ScTi3Bi2P2 (space group P-3m1) (P3m1 order with 2% unlike pairs) was studied in PET-OMAD-S (machine-learned potential) (remark: doubtful: a label or description may not fit the structure that was computed), where its energy relative to the P3m1 order with 24% unlike pairs equals -4.976 meV/atom.